Computed values

In the lab, GeTe (R3m) shows a hole mass of 0.3 m_e (2e+20 carriers per cm³, density-of-states). revPBE predicts that α-GeTe [R3m] (+1.5% biaxial strain in the (0001) plane) has a hole mass (harmonic mean over directions) of 0.261 m_e, an energy relative to the unstrained cell of 3.375 meV/atom and a mean in-plane stress, positive in tension of 1.168 GPa.
DFT-PBE gives LiHZnP2O7 [P-1, No. 2] (remark: doubtful) a hole mass (harmonic mean over directions) of 5.657 m_e.
rev-vdW-DF2 gives InScN2 [P3m1] (remark: doubtful) a hole mass (harmonic mean over directions) of 0.538 m_e.
r2SCAN+D3(BJ) gives In3GaTe2Se2 [P3m1] a hole mass (harmonic mean over directions) of 0.261 m_e.